Computed values

Formula & Space group & System & Functional & Minimum Ge–B interatomic distance in charge state 0 [Å] & off-center displacement of Ge (charge state 0) [Å] \\
\hline
B$_4$C & Cm & point defect Ge$_{\mathrm{C}}$, on the 2a site with 6 B neighbours at a mean 1.74 Å & r²SCAN & 1.84 & 0.20 \\